Mg3Hg3Zn2S8 (space group C2/m) by DFT (r2SCAN) => average nearest-neighbor distance at the 6-coordinate Hg site 3.045 Å